Compound  Theory  Remark  Adsorption energy from the free atom (negative if bound) [eV]
isolated Pb adatom on the bare AlN(10-10) surface  rev-vdW-DF2  the same calculation in r2SCAN+rVV10 missed its lab check on metal adatoms  -2.638